Crystal  Symmetry  Method  Remark  E_form [eV/atom]  lab value
titanium nickel silicide (TiNi₂Si₂)  I4/mmm  RPA@r2SCAN  -  -0.54  -
lithium mercury sulfide (Li₂HgS₂)  I4/mmm  PET-OMat-S (machine-learned potential)  -  -0.79  -
WIr  P4/mmm  RPA@r2SCAN  -  -0.29  -
TiTaNb2Mo4  R-3m  DFT-HSE06  doubtful: it includes the strain energy of another functional's geometry  -0.10  -
Zn₃HgSSe₃  P3m1  DFT-PBEsol  -  -0.55  -
potassium nitrite  Cm  RPA@r2SCAN  -  -0.97  formation enthalpy = -370.2 kJ/mol (monoclinic, 298 K)
Pt-Cu compound PtCu  Pm3̄m  SCAN  -  -0.13  -
gallium aluminum nitride (GaAl₄N₅)  I4̄  rMS-RPBEl  -  -1.10  -
Mg-Y-Zn compound Mg₃YZn₄  P4/mmm  DFT-HSE06  doubtful: it includes the strain energy of another functional's geometry  -0.18  -
GaLiSSe  R3m  vdW-DF-cx  doubtful: it includes the strain energy of another functional's geometry  -0.70  -
rubidium magnesium silver telluride (RbMgAgTe₂)  I4̄m2  DFT-PBEsol  -  -0.75  -
HgZn₄SeTe₄  I4̄  DFT-PBEsol  -  -0.39  -